Calculated properties

| Formula | Symmetry | expt. | Functional | Result |
|---|---|---|---|---|
| barium copper sulfur fluoride | P4/nmm | - | DFT (r2SCAN) | electric field gradient V_zz at F 1.50 ×10²¹ V/m²; electric field gradient asymmetry η at the fluorine nucleus 0.00 |
| Co3GaN | Pm-3m | - | DFT (r2SCAN) | 3d-projected local density of states at the Fermi level per eV per cobalt atom 0.50; 4s-projected local density of states at the Fermi level per eV per gallium atom 0.034; 4p-projected local density of states at the Fermi level per eV per gallium atom 0.037; 2p-projected local density of states at the Fermi level per eV per nitrogen atom 0.067 |
| Sr2Ir3InGa4 | P-4m2 | - | DFT (r2SCAN) | ε_1 at 633 nm -5.1; imaginary permittivity ε″ at 633 nm 18 |
| rhombohedral erbium oxyfluoride | - | - | DFT (r2SCAN) | conduction-band effective mass 1.40 mₑ |
| In₂PPt₈ | P4/mmm | - | DFT (r2SCAN) | unscreened Drude plasma frequency ħω_p 3.13 eV; lowest principal unscreened plasma frequency 2.57 eV; lowest plasmon energy 21.24 eV; −Re(ε)/Im(ε) at a wavelength of 633 nm 0.13; solar absorptance α_s (opaque) 39 %; light transmittance τ_v of a 10 nm layer 15 % |
| Ag3SbCl8 | C222 | - | r2SCAN+rVV10 | occupation n_4d per Ag atom 9.9; Ag 4d-band center vs. VBM (occupied states) -2.18 eV; occupation n_5s per Sb atom 0.9; Sb 5s-band center vs. VBM (occupied states) -9.83 eV; occupation n_5p per Sb atom 2.2; occupation n_3p per Cl atom 5.4 |
| Au₂NiZn₅ | I4/mmm | - | DFT (r2SCAN) | E_form -0.2 eV/atom |
| Ti3Nb2Pt | Cmmm | - | DFT (r2SCAN) | volume per atom 16 Å³/atom |
| Ag₂I₆Pu | R3 | - | r2SCAN+rVV10 | nearest-neighbour Ag–I distance 3.00 Å; nearest-neighbour Pu–I distance 3.01 Å |
| Cu₇Pt₃ | C2/m | - | DFT (r2SCAN) | C46 5.7 GPa |
| 1T-titanium disulfide | P-3m1 | bulk modulus 45.9 GPa | r2SCAN+rVV10 | compression modulus 42 GPa |
| AlPd₂Zr | P4/mmm | - | DFT (r2SCAN) | 4d-projected local density of states at the Fermi level per eV per palladium atom 0.22; 4d-projected local density of states at the Fermi level per eV per zirconium atom 1.01; 3p-projected local density of states at the Fermi level per eV per aluminum atom 0.26 |